HSE06 run on GeSi3 [P-6m2] finished: calculated smallest direct gap = 1.435 eV
HSE03 run on scandium tantalate [C2/c], using the YTaO4 cell parameters finished: calculated smallest direct gap = 5.101 eV
DD-PBE0 run on wurtzite ZnO [P63mc], +4.5% shear strain between [0001] and [11-20] finished: calculated smallest direct gap = 2.374 eV [measured: unstrained ZnO (P63mc): band gap 3.4 eV (0 K)]
DSH run on BeZnTe2 [P-4m2], uniaxial [001] strain of -0.75% finished: calculated smallest direct gap = 2.956 eV
HSEsol run on Cs2PoI6 [I4/m] finished: calculated smallest direct gap = 2.517 eV
GW (G₀W₀@r²SCAN) run on InGaY4P6 [Cm] finished: calculated smallest direct gap = 0.541 eV
GLLB-SC run on ordered Ba0.75Ca0.25Se [Cmmm] finished: calculated smallest direct gap = 3.943 eV
HISS run on In3Ga2P2Sb3 [C2], (010)-plane biaxial strain: +0.8% finished: calculated smallest direct gap = 1.261 eV, energy relative to the unstrained cell = 1.089 meV/atom, mean in-plane stress, positive in tension = 0.771 GPa
HSE06 run on BeCdZn2Te4 [R3m] finished: calculated smallest direct gap = 2.026 eV
r²SCAN0 run on InGa4BP6 [P3m1] finished: calculated smallest direct gap = 1.804 eV
N12 run on MgCd2O3 [P-3m1], -1.5% biaxial strain in the (0001) plane finished: calculated smallest direct gap = 0.866 eV
LDA run on LiFe2IO6 [R3], using the LiNi2IO6 cell parameters finished: calculated smallest direct gap = 0.395 eV
r²SCAN+D3(BJ) run on ZnCdAl2Br8 [P1], using the ZnCdAl2Cl8 cell parameters finished: calculated smallest direct gap = 3.574 eV
HSE06 run on Pb2MgSnTe4 [R3m], using the Pb2CdSnTe4 cell parameters finished: calculated smallest direct gap = 0.880 eV
HSEsol run on BeZn2CdS4 [P-42m] finished: calculated smallest direct gap = 3.188 eV
QSGW run on sodium chloride finished: calculated smallest direct gap = 9.382 eV [measured: band gap 8.5 eV (NaCl type)]